Simulation summary

| Compound | System | Functional | Remark | Stable charge across the gap of In0.5Ga0.5As [e] |
|---|---|---|---|---|
| V_O–S pair near the Al<sub>2</sub>O<sub>3</sub>/In<sub>0.5</sub>Ga<sub>0.5</sub>As(001) heterointerface, cation-terminated substrate | 0.1 Å inside In<sub>0.5</sub>Ga<sub>0.5</sub>As from interface 1, the cation-terminated top In<sub>0.5</sub>Ga<sub>0.5</sub>As (001) surface capped by Al<sub>2</sub>O<sub>3</sub> | DFT-HSE06 | one site in one model; shallow levels aren't counted; includes a wider rearrangement of the stack | 0.00 |